Simulation summary

| formula | theory | result |
|---|---|---|
| gas-phase ligand exchange between Pt(CH3)2(CO)2 and Si2H6 to form PtH(CH3)(CO)2 and CH3SiH2SiH3 | ωB97X-D3(BJ) | Pt–H internuclear separation for the new bond in the first-listed product 1.60 Å; MBO of the newly formed Pt–H bond in product 1 0.85; Hirshfeld partial charge on the Pt atom of the first product 0.19 e; r_Si–C (new bond in product 2) 1.88 Å; Mayer bond order (MBO) of the newly formed Si–C bond in the second product 1.11; q_Hirshfeld(Si) at the reaction site in the second product 0.23 e |
| gas-phase ligand exchange between Pt(CH3)2(CO)2 and BH3 to form PtH(CH3)(CO)2 and BH2CH3 | ωB97X-D3(BJ) | Pt–H internuclear separation for the new bond in the first-listed product 1.60 Å; MBO of the newly formed Pt–H bond in product 1 0.85; Hirshfeld partial charge on the Pt atom of the first product 0.19 e; r_B–C (new bond in product 2) 1.56 Å; Mayer bond order (MBO) of the newly formed B–C bond in the second product 1.16; Hirshfeld (stockholder) charge on the second product's B atom 0.18 e |